{"compound": "amorphous SiO2 with 4.1 OH per nm²", "system": "band of the Si-O stretch of OH bonded to Si (mixed with the Si-O stretch of O bonded to Hf and Si; the higher in wavenumber of 2 such; one mode per cell) at the reacting site after the step O-H* + O-HfBr3* → (O)2HfBr2* + HBr (earlier: HfBr4 binds at O-H and loses Br as HBr), 1.5 nm² cell", "method": "rev-vdW-DF2", "remark": "not checked against measurements; one small patch, and a learned potential made the glass; the product may have lower forms", "out-of-plane IR intensity per cell [km/mol]": 62}